According to SCAN0, Cd4SSe2Te in I-42m has a theoretical band gap of 2.38 eV. At the DFT (LDA) level, Ag3Sn in P6_3/mmc ((10-10) plane strained biaxially by -0.8%) (remark: doubtful) shows a density of states within about 0.2 eV of the Fermi level of 0.270 states/eV per atom. At the DFT-PBEsol level, PuB2C in R-3m (under biaxial strain of +4.5% in the (10-10) plane, other dimensions fixed) shows a density of states within about 0.4 eV of the Fermi level of 1.428 states/eV per atom, a spin polarisation near the Fermi level of 82.04 %, a largest spin moment on one atom of 4.452 μB, an energy relative to the unstrained cell of 51.80 meV/atom and a mean in-plane stress, positive in tension of 15.19 GPa. According to hybrid DFT (HSE06), Cs2K2HgSb2 in R-3m has a theoretical band gap of 1.30 eV. At the DFT-PBEsol level, LaBiAl2O6 in P-3m1 shows a volume of 13.1 Å³/atom. According to DFT-PBEsol, TaCo6Ti5 in Cmmm has a volume of 12.9 Å³/atom. According to DFT-PBEsol, rock-salt GaTe (P = 2 GPa) has a density of states within about 0.2 eV of the Fermi level of 0.371 states/eV per atom and a mean Fermi velocity of 12.19 10⁵ m/s. At the DFT (r2SCAN) level, Pt4Ag3Sn in I4/mmm (+2.4% biaxial strain in the (110) plane) (remark: doubtful: the k-mesh, or the interpolation on it, may be too coarse) shows a density of states within about 0.2 eV of the Fermi level of 0.354 states/eV per atom.